Calculated properties

- In6NPSb4 (Pmm2), Sn substituting for Sb (site 1 of 2), 1 in 8: AM05 (remark: doubtful: it includes the strain energy of another functional's geometry) ΔE_sub 0.64 eV
- Ir2NiGa (Fm-3m, #225), Ru_Ir, 1/16 substitution: r2SCAN meta-GGA ΔE_sub 0.03 eV